tantalum niobium oxide (TaNbO5) (Pmm2), under uniaxial strain of -2% in the [001] direction | PET-OMAD-S (machine-learned potential) | energy relative to the unstrained cell 6.040 meV/atom | uniaxial stress, positive in tension -7.979 GPa
lead aluminum telluride (PbAl2Te4) (I422) | revPBE | energy of formation -0.43 eV/atom
scandium indium oxide (ScIn3O6) (P-3m1) | DFT (PBE) | lattice constant a 3.543 Å | lattice constant c 12.55 Å | density 5.905 g/cm³ | mean distance to the nearest neighbour 2.143 Å
intermetallic AuZn3 (P-6m2) | DFT (PBEsol) | density 10.87 g/cm³ | mean distance to the nearest neighbour 2.649 Å | lattice constant a 2.878 Å | lattice constant c 8.370 Å | mean distance from the Zn site to its 12 nearest neighbours 2.767 Å
intermetallic ReMn5Pt2 (Amm2), -2.4% strain along [001], no Poisson relaxation | SCAN | density of states within about 0.2 eV of the Fermi level 0.461 states/eV per atom
cobalt cadmium oxide (CoCdO3) (R-3) | DFT (PBEsol) (remark: doubtful: it includes the strain energy of another functional's geometry) | energy of formation -1.03 eV/atom
LiBSe2 (Cm), P = 5 GPa | AM05 | volume 16.9 Å³/atom
Zr2N2S (P63/mmc) | r2SCAN meta-GGA | hole mass (harmonic mean over directions) 0.480 m_e